Computed values

## alpha-quartz germanium dioxide [P3₁21], substitutional selenium on the oxygen site
DFT (r2SCAN) results
remark: this charge state isn't settled
Se local moment for q = +3 (PAW sphere): 0.49 μB
Se local moment for q = +1 (PAW sphere): 0.51 μB